First-principles data

* the reaction MoF6* → MoF5* + F* on Si-terminated tetragonal MoSi2(112): optB88-vdW//rev-vdW-DF2 (remark: this method puts whole depositions too far uphill) reaction energy for separately adsorbed reactants and products -1.14 eV
* 3C-carborundum, Er substitutional on C, charge state +3, Er relaxed off-center, resembling an interstitial–vacancy pair, free-carrier scattering neglected: PBEsol (partly with r²SCAN force constants) + T-matrix and Boltzmann transport (remark: the same calculation in r2SCAN missed its lab check on dopants that give free carriers; the defect's scattering is probably a little low; may not be converged in the phonon mesh; from a small supercell, whose images affect the defect strongly) defect concentration for a 10% reduction in lattice thermal conductivity at room temperature 1.4e+18 cm^-3, defect concentration for a 50% reduction in lattice thermal conductivity at room temperature 1.9e+19 cm^-3
* an As dangling bond (backed by one Al, one Ga and one In) with added F near the interface of Al2O3 on As-terminated In0.5Ga0.5As(001), 0.8 Å into the In0.5Ga0.5As from interface 2, the lower As-terminated (001) face of In0.5Ga0.5As against Al2O3: HISS (remark: one site in one model; the defect moves or rebonds away from this site; the site was built around H, so may be tight; a lower structure may be missing; the passivant doesn't stay bonded at the defect; not checked against measurements) reaction energy ΔE of passivation by atom exchange with F₂ molecules, for a Fermi level in the middle of the In₀.₅Ga₀.₅As band gap (ΔE < 0 if exothermic) -3.69 eV, passivation reaction energy (negative if exothermic) from HF, releasing 1/2 H2 (Fermi level at mid-gap of In0.5Ga0.5As) -0.65 eV
* interstitial H in a stack of orthorhombic Hf0.5Zr0.5O2 between W(001) electrodes with 6.0 more O per nm², in the outermost electrode plane at interface 1, 7.5×10¹³ cm⁻²: HSE06 (remark: one site in one model; only its sign was checked against measurements) change in n-type Schottky barrier height, ΔSBH_n (positive with rising EWF) 0.02 eV
* gas-phase dissociative electron attachment e⁻ + MeNHNH2 → CH3NHNH + H⁻, parent molecule: methylhydrazine: r²SCAN-D4//ωB97X-D3(BJ) (remark: not checked against measurements) thermochemical reaction threshold ΔE(0 K) 2.50 eV
* amorphous In-Ga-Zn oxide (In:Ga:Zn = 2:3:1), O atom (neighbours Ga at 1.90 Å (which has 4 O), Zn at 2.03 Å (4 O), Ga at 2.03 Å (5 O), In at 2.19 Å (5 O); 2.37 Å from the defect) at an O vacancy (charge +1; the missing O was bonded to 1 In and 2 Ga; nearest metals Ga at 1.8 Å, In at 2.1 Å, Ga at 2.6 Å, Ga at 3.4 Å and Ga at 3.7 Å): LAK on r²SCAN geometries (remark: a learned potential made the glass; this form is never the stable one in HSE06) local s spin magnetization inside the PAW sphere 0.009 electrons, p-orbital spin population in the atom's PAW sphere 0.042 electrons
* the reaction TaBr5* + Si* → TaBr4* + SiBr* on Si-terminated TaSi2(10-12): RPBE//rev-vdW-DF2 (remark: the barrier may be far too high, as the path may not begin at the reactant's lowest pose) activation energy relative to the separately adsorbed reactants 1.38 eV
* Al(CH3CH(CH2)CH3)2Cl adsorbed on Al/Rh-terminated RhAl(110): RPBE//rev-vdW-DF2 (remark: the same calculation in rev-vdW-DF2 missed its lab check; an adsorbate has partly split) adsorbate binding energy (negative = attractive) -0.15 eV, formation energy referenced to solid Al and gas-phase CH₄, HCl and H₂ 5.10 eV
* Ge(OMe)4 adsorbed on hydroxylated α-Al2O3(0001), with 15.3 bridging OH per nm², coverage 0.73 per nm², intact: r²SCAN+rVV10 shortest H···O hydrogen-bond distance (surface O-H donor) 1.94 Å, largest Ge-O bond length change upon adsorption 0.019 Å, largest C-O bond length change upon adsorption 0.012 Å
* α-quartz SiO₂, substitutional As on the O site (AsO), spin magnetic moments of 0 and 1 μB in charge states +1 and 0, respectively: r2SCAN (remark: the spin is unsure; a lower state was found; such values missed their lab check) emission linewidth at 0 K for electron capture by the +1 charge state 0.58 eV, spectral width of the emission at T = 0 K (h⁺ capture, initial q = 0) 0.53 eV
* the reaction HCOOH* → HCOO* + H* on Mo(110) precovered with 8.9 Cl per nm², 1.12 nm² cell: harmonic transition-state theory on r²SCAN+rVV10//rev-vdW-DF2 (remark: the same calculation in rev-vdW-DF2 missed its lab check on clean surfaces' barriers; the layer rearranges into a higher form than its reference, and a lower one may exist; any barrier to entering the layer is left out) log10(s_r) at 300 °C, with s_r the reactive sticking coefficient without blocking by the layer -3.9
* glassy InGaZnO₄, O atom (bonded to 4 Zn; 2.58 Å from the defect) at an O vacancy holding one H (charge +1; as H on metal; the missing O was bonded to 1 Ga and 2 Zn; nearest metals Zn at 1.9 Å, Zn at 2.1 Å, Ga at 2.1 Å, Zn at 2.8 Å and In at 3.3 Å): r2SCAN (remark: not checked against measurements; a learned potential made the glass; includes a lasting rearrangement of the glass; without the cell's charged background, about 0.2 eV higher per unit of positive charge; with the core hole its sign may differ) O 1s binding energy shift without final-state effects, relative to the O average in the defect-free film -0.29 eV, defect-induced initial-state shift in the O 1s binding energy of the same atom -0.05 eV
* isolated system of one neutral molybdenum atom and one neutral lanthanum atom, pair energy minus the sum of the isolated-atom energies, lowest state found: scalar-relativistic r²SCAN (remark: not checked against measurements; r2SCAN's free La atom has a configuration that isn't the lowest in CCSD(T)) E_int at R = 1.1 Å 162.8 eV, E_int at R = 1.2 Å 103.2 eV, E_int at R = 1.3 Å 64.72 eV, E_int at R = 1.4 Å 39.24 eV, E_int at R = 1.5 Å 22.94 eV, E_int at R = 1.6 Å 12.54 eV
* surface reaction CHC(C)O_ads → CCO_ads + CH_ads over Rh(211): RPBE//rev-vdW-DF2 (remark: not checked against measurements) reaction energy for separately adsorbed reactants and products -0.28 eV
* gas-phase protolysis Ru(EtCp)(dmpd) + HCl → Ru(EtCp)Cl + Hdmpd, Hdmpd: 2,4-dimethyl-1,3-pentadiene, dmpd: 2,4-dimethylpentadienyl: transition-state theory with Eckart tunneling on r²SCAN-D4//ωB97X-D3(BJ) (remark: the same calculation in ωB97M-V missed its lab check on rates) log10(k_∞/cm³ molecule⁻¹ s⁻¹) at 100 °C -20.0, log10(k_∞/cm³ molecule⁻¹ s⁻¹) at 200 °C -18.2, log10(k_∞/cm³ molecule⁻¹ s⁻¹) at 300 °C -17.4, log10(k_∞/cm³ molecule⁻¹ s⁻¹) at 400 °C -16.8
* β-Si₃N₄ (P6₃/m, No. 176), substitutional Mn on the Si site (MnSi), spin magnetic moments of 2 and 3 μB in charge states +1 and 0, respectively: r2SCAN (remark: from an extrapolated curve; such values missed their lab check) E(q = +1, R_eq of q = 0) − E(q = +1, R_eq of q = +1) 0.68 eV, dimensionless Huang–Rhys coupling constant S for the defect relaxing in charge state +1 from its charge 0 geometry 9.6
* amorphous Ga2O3, O atom (bonded to 3 Ga; 3.65 Å from the defect) at interstitial H (charge -1; as H on metal; nearest metals Ga at 1.5 Å, Ga at 1.9 Å, Ga at 2.9 Å, Ga at 3.2 Å and Ga at 3.3 Å): r2SCAN (remark: not checked against measurements; a learned potential made the glass; usually not the lowest form at this charge; without the cell's charged background, about 0.2 eV higher per unit of positive charge; with the core hole its sign may differ) O 1s binding energy shift without final-state effects, relative to the O average in the defect-free film -0.57 eV, defect-induced initial-state shift in the O 1s binding energy of the same atom 0.06 eV
* Nb(110) with 3.3×10¹⁴ Br/cm² on its terrace, etch step *NbBr2 + *Br → NbBr3(g) (the Nb is an adatom, and takes Br from the terrace), lateral cell area of 1.23 nm²: rev-vdW-DF2//r²SCAN+rVV10 (remark: not checked against measurements) ΔE to the adsorbed final state, prior to desorption 0.16 eV
* wurtzite-type GaN with boron substituted on 16.7% of the cation sites, (0001)-oriented film at +1% biaxial strain, single Ga₄₀B₈N₄₈ special quasirandom structure, monodomain: r²SCAN+rVV10 (remark: not checked against measurements; linear only in small strains) piezoelectric tensor element e31 0.07 C/m2, piezoelectric tensor element e15 -0.08 C/m2, effective e31 of a clamped film 0.54 C/m2
* cubic Ge (Fd3̄m, No. 227), under [211] uniaxial tensile stress: r2SCAN transverse strain ε_⊥ orthogonal to [011̄] and the load under an applied tensile strain of 1% -0.1 %, transverse strain ε_⊥ orthogonal to [011̄] and the load under an applied tensile strain of 2.5% -0.3 %, transverse strain ε_⊥ orthogonal to [011̄] and the load under an applied tensile strain of 5% -0.7 %, transverse strain ε_⊥ orthogonal to [011̄] and the load under an applied tensile strain of 7.5% -1.0 %, transverse strain ε_⊥ orthogonal to [011̄] and the load under an applied tensile strain of 10% -1.4 %, transverse strain ε_⊥ orthogonal to [011̄] and the load under an applied tensile strain of 12.5% -1.8 %
* polar orthorhombic (Pca21) Hf₀.₅Zr₀.₅O₂ with Ca on 9.38% of the cation sites and compensating vacancies on 4.69% of the O sites, 0 GPa, one Zr₁₅Hf₁₄Ca₃O₆₁ quasirandom supercell, lowest of the unconstrained ferroelectric switching paths found, 32 formula units: r²SCAN+rVV10 (remark: not checked against measurements; a more distorted form of the stress-free polar phase is lower) energy barrier for polarization reversal 0.1 meV per formula unit
* atomic O adsorbed on GaN(0001), with three Cl for every four top Ga atoms, 0.95/nm² coverage: ωB97M-V//r²SCAN+rVV10 (remark: not checked against measurements; the slab has an unscreened polarization field; a bond of the surface opens) electronic adsorption energy ΔE_ads, exothermic negative -2.41 eV, adsorption energy E_ads, with ½ E(O₂) as the adsorbate reference 0.27 eV
* an intermediate of the gas-phase ligand exchange NiCl2 + BH3 → NiHCl + BH2Cl, triplet, with both the old and the new bonds: PBE0-D3(BJ)//ωB97X-D3(BJ) (remark: not checked against measurements) H_rel (298 K, separated reactants as zero) -136.2 kJ mol⁻¹
* adsorbed CH₃CC on the Al-terminated γ-TiAl(110) surface: rev-vdW-DF2 q_ads (Bader) -2.60 e, adsorption-induced work function change at a coverage of one adsorbate per 1.37 nm² -0.20 eV, top harmonic vibrational frequency of the adsorbed species 2974 1/cm
* Lu-doped rocksalt Al₀.₆₇Sc₀.₃₃N with 8.33% of the cation sites substituted, fully relaxed Al₂₈Sc₁₆Lu₄N₄₈ supercell, one special quasi-random structure: r²SCAN+rVV10 mean Bader charge on Al atoms 2.52 e, mean Bader charge on Sc atoms 1.89 e, mean Bader charge on Lu atoms 1.93 e, mean Bader charge on N atoms -2.26 e
* gas-phase reaction NbEt5 → NbEt4 + Et: PBE0-D3(BJ) (remark: not checked against measurements) bond dissociation enthalpy, ΔH_298 172.7 kJ mol⁻¹, entropy of reaction, ΔS_rxn (T = 298 K, P = 1 bar) 245 J/(mol K)
* h-BN (P6₃/mmc, No. 194), H interstitial complexed with the H interstitial (Hᵢ–Hᵢ), at the measured lattice, charge +1, spin 1/2, about Cs symmetry, nucleus: B with 3 N at 1.43 to 1.46 Å, 2.95 Å from the atom with the most spin, mean of 2 alike: HSE06 (remark: this charge is never the stable one; in a test radical the isotropic part was over 25% off the all-electron value) isotropic ¹¹B hyperfine coupling constant -4.19 MHz, A_dip(¹¹B) (A∥ = A_iso + 2A_dip) -0.90 MHz
* p(2×2)-O/Ir(111) (0.25 ML, fcc hollow), Si atom (bonded to 2 N and 2 C) of intact adsorbed SiMe2(NMe2)2, adsorption density 0.98 nm⁻²: r²SCAN on r²SCAN+rVV10 geometries (remark: the hole is probably overscreened in this small cell) net Bader charge of the core-ionized silicon atom, core-hole charge included 2.47 e, extra electrons in the adsorbate's Bader volumes with the core hole relative to the ground state (overestimate of charge transfer) 0.52
* L11 PtCu, r²SCAN geometry: r2SCAN ballistic conductance per unit area across the (0001) plane 0.505 ×10¹⁵ S/m², ballistic conductance per unit area across the (101̄0) plane 1.00 ×10¹⁵ S/m², ballistic conductance per unit area across the (112̄0) plane 1.04 ×10¹⁵ S/m², ballistic conductance per unit area across the (101̄1) plane 1.01 ×10¹⁵ S/m²
* polar orthorhombic (Pca21) Hf0.5Zr0.5O2 with Gd on 6.25% of the cation sites and compensating vacancies on 1.56% of the O sites, (111) film at -1% biaxial strain, one quasi-random Hf15Zr15Gd2O63 cell: r²SCAN+rVV10 effective coordination number of gadolinium 6.4, average bond length of Gd 2.286 Å, effective coordination number of hafnium 6.7, average bond length of Hf 2.125 Å, effective coordination number of zirconium 6.6, average bond length of Zr 2.136 Å
* reaction 2 RuH2(PF3)4(g) + 3/2 Si2H6(g) → Ru2Si3(s) + 8 PF3(g) + 13/2 H2(g): optB88-vdW//rev-vdW-DF2 (remark: this method missed its lab check, putting depositions too far uphill) reaction energy without zero-point or thermal corrections 0.90 eV, reaction Gibbs energy at 200 °C with all gaseous species at partial pressures of 1 bar -6.91 eV, reaction Gibbs energy at 300 °C with all gaseous species at partial pressures of 1 bar -8.37 eV, reaction Gibbs energy at 400 °C with all gaseous species at partial pressures of 1 bar -9.82 eV
* Ta/N co-substituted polar orthorhombic ZrO₂, Ta at 3.12% of the cation sublattice and N at 1.56% of the anion sublattice, fully relaxed, one Zr₃₁TaO₆₃N SQS, uniform switching through the tetragonal P4_2/nmc structure: r2SCAN (remark: not checked against measurements) energy barrier for polarization reversal 41.2 meV per formula unit, energy offset of the reversed-polarization state from the starting state, without dopant migration 0.4 meV per formula unit, c-axis spontaneous polarization, half the polarization change on switching 51.5 μC cm⁻²